DFT results

compound	system	functional	result
second intermediate in the aqueous cleavage of the Si-N bond of SiF3-N(SiH3)2 (a cluster model of silicon nitride) by F⁻ with NH4⁺	3 further explicit waters, etchant at 1 mol/L, its parts already together, associative path; at this point: adduct	B3LYP-D4/C-PCM	Si-N distance (bond to the leaving group) 1.813 Å; Si-O distance (new bond) 1.948 Å; angle between the new bond and the bond to the leaving group 88 degrees
the third transition state in the aqueous cleavage of the Si-N bond of Si(NH2)3-NHSi(CH3)3 (a cluster model of SiCN) by HF2⁻	3 further explicit waters, etchant at 1 mol/L, associative path; at this point: H transfer	B3LYP-D4/C-PCM	Si-N distance (bond to the leaving group) 1.877 Å; magnitude of the imaginary frequency 1024 cm-1
fourth transition state in the aqueous cleavage of the Si-N bond of SiF3-N(SiH3)2 (a cluster model of silicon nitride) by water (helped by HF)	3 further explicit waters, etchant at 1 mol/L, associative path; at this point: H transfer	B3LYP-D4/C-PCM	Si-N distance (bond to the leaving group) 2.020 Å; magnitude of the imaginary frequency 401 cm-1
second transition state in the aqueous cleavage of the Si-N bond of Si(OH)2-NH in the ring Si(OH)2NH(SiH2NH) (a cluster model of silicon nitride) by HF2⁻	3 further explicit waters, etchant at 1 mol/L, associative path; at this point: Si-N breaks	B3LYP-D4/C-PCM	Si-N distance (bond to the leaving group) 2.321 Å; magnitude of the imaginary frequency 111 cm-1
product complex that precedes separation into HF and Si(NH2)(OSiH3)3 in the vapor-phase NH3 + SiF(OSiH3)3 reaction	singlet; second reactant: a molecular model of a fluoride; surface modeled: silica	ωB97X-D3(BJ)	Si-N distance (bond that the reaction forms) 1.74 Å; Si-N Mayer bond order (bond that the reaction forms) 1.14
transition state 1 of the aqueous Si(NH2)(OH)2-NHSiH3 + H3PO4 reaction (Si-N cleavage, silicon nitride cluster model)	3 further explicit waters, etchant at 1 mol/L, associative path; at this point: Si-O forms	B3LYP-D4/C-PCM	Si-N distance (bond to the leaving group) 1.696 Å; magnitude of the imaginary frequency 44 cm-1; Si-O distance (forming bond) 2.644 Å; angle between the forming bond and the bond to the leaving group 78 degrees
transition state of the gas-phase protolysis Si(CH3)3(N(CH3)2) + N2H4 → Si(CH3)3(NHNH2) + HN(CH3)2	singlet pathway	ωB97X-D3(BJ)	Si-N distance (breaking bond) 1.91 Å; Si-N Mayer bond order (breaking bond) 0.74; H-N distance (breaking bond) 1.39 Å; H-N Mayer bond order (breaking bond) 0.38; Si-N distance (forming bond) 2.16 Å; Si-N Mayer bond order (forming bond) 0.57
the fourth intermediate in the aqueous cleavage of the Si-N bond of Si(NH2)2F-NHSiH3 (a cluster model of silicon nitride) by HF with HCl	3 further explicit waters, etchant at 1 mol/L, its parts already together, associative path; at this point: adduct	B3LYP-D4/C-PCM	Si-N distance (bond to the leaving group) 1.932 Å; Si-O distance (new bond) 1.721 Å; angle between the new bond and the bond to the leaving group 88 degrees